Computed values

compound	space group	system	theory	remark	result
Ga<sub>7</sub>AlN<sub>5</sub>As<sub>3</sub>	P3m1, no. 156	(0001) in-plane biaxial strain of -4.5%, no out-of-plane cell relaxation	HSE06	-	calculated bandgap energy 0.00 eV
Cu<sub>2</sub>SnCl<sub>6</sub>	R-3, no. 148	-	rVV10	-	C<sub>33</sub> 30.18 GPa; C<sub>44</sub> 5.05 GPa; Poisson's ratio (Hill) 0.305
K<sub>2</sub>ZnGeCl<sub>6</sub>	R3, no. 146	biaxially strained by +1.5% in the (10-10) plane	PET-OMAD-S (machine-learned potential)	without LO-TO splitting	top zone-centre optical mode 344 1/cm
Sr<sub>2</sub>PtNi<sub>3</sub>	R-3m, no. 166	-	MACE-MPA-0 (machine-learned potential)	-	mean atomic volume 18.0 Å^3/atom